Computed values

C24H28B2CaN16O2 (P-1), (10-1) surface, ending in H over H and HN by r2SCAN+rVV10 → E_surf 0.15 J/m2
cadmoselite (CdSe), (11-20)-oriented surface, top layer CdSe, then CdSe by r2SCAN+rVV10 → E_surf 0.43 J/m2
CeCuPb (P63/mmc), (10-10) surface, ending in half a plane of Ce over CuPb by DFT (r2SCAN) → E_surf 1.17 J/m2
PbSnTe2 (P4/mmm, no. 123), (110)-oriented surface, top layer PbSnTe2, then PbSnTe2 by r2SCAN+rVV10 → E_surf 0.33 J/m2
AgTa2F12 (P-1, no. 2), (001)-oriented surface, top layer F, then F and TaF by r2SCAN+rVV10 → E_surf 0.14 J/m2
C12H12Cl4Cu2N6 (C2/c, no. 15), (11-1)-oriented surface, top layer H (out of 3 H), then 2 H (out of 3 H) and 2 H by r2SCAN+rVV10 → E_surf 0.17 J/m2
Sr3CuIrO6 (C2/c, no. 15), (010)-oriented surface, top layer Sr2O2, then Sr by DFT (r2SCAN) → E_surf 1.06 J/m2
Sr6Mg2N (Fm-3m, no. 225), (110)-oriented surface, top layer 2 Sr, then Sr2Mg2N by DFT (r2SCAN) → E_surf 0.56 J/m2
BaCu(PO4)F (P2_12_12_1, no. 19), (001)-oriented surface, top layer BaO, then O by DFT (r2SCAN) → E_surf 0.71 J/m2
HfZr3N (Pmn2_1, no. 31), (010)-oriented surface, top layer HfZr, then 2 Zr by DFT (r2SCAN) → E_surf 1.78 J/m2
Ba2YGaTe5 (Cmc2_1, no. 36), (100)-oriented surface, top layer Ba2YGaTe5, then Ba2YGaTe5 by r2SCAN+rVV10 → E_surf 0.71 J/m2
Ca3SeS2 (P-3m1, no. 164), (10-11)-oriented surface, top layer half a plane of Se, then Ca by DFT (r2SCAN) → E_surf 0.76 J/m2
BaZnMnF6 (P312, no. 149), (11-20)-oriented surface, top layer F, then F and F by r2SCAN+U → E_surf 0.53 J/m2
Cs2SiAs2 (Ibam, no. 72), (130)-oriented surface, top layer Cs, then As and CsAs by r2SCAN+rVV10 → E_surf 0.25 J/m2
BeSiP2 (I-42d), (001) surface, ending in half a plane of P over BeSi by DFT (r2SCAN) → E_surf 1.53 J/m2
Sr16Cu8O23 (P-1, no. 2), (1-10)-oriented surface, top layer Sr8O8, then Cu8O7 by DFT (r2SCAN) → E_surf 0.70 J/m2
BaGeSiS4 (P2_1/m, no. 11), (001)-oriented surface, top layer 2 S, then BaGeSi by r2SCAN+rVV10 → E_surf 0.30 J/m2
Pd4Se (P-42_1c, no. 114), (001)-oriented surface, top layer half a plane of Se, then 2 Pd by DFT (r2SCAN) → E_surf 1.20 J/m2
BaNi2Si2 (Cmcm, no. 63), (110)-oriented surface, top layer 2 Si, then BaNi2 by DFT (r2SCAN) → E_surf 1.24 J/m2
ZrGeSb (P4/nmm, no. 129), (100)-oriented surface, top layer half a plane of ZrGeSb, then ZrGeSb by DFT (r2SCAN) → E_surf 1.32 J/m2
Sr2Sn (Pnma, no. 62), (100)-oriented surface, top layer Sr, then Sr and 2 Sn by DFT (r2SCAN) → E_surf 0.58 J/m2
Rb3AuPb4 (Pmmn, no. 59), (110)-oriented surface, top layer half a plane of Rb, then Rb and Pb by DFT (r2SCAN) → E_surf 0.20 J/m2
BaMgF4 (Cmcm, no. 63), (100)-oriented surface, top layer BaMgF4, then BaMgF4 by DFT (r2SCAN) → E_surf 0.58 J/m2
AgV(SO4)2 (R-3), (10-14) surface, ending in O over O and O by r2SCAN+U → E_surf 0.45 J/m2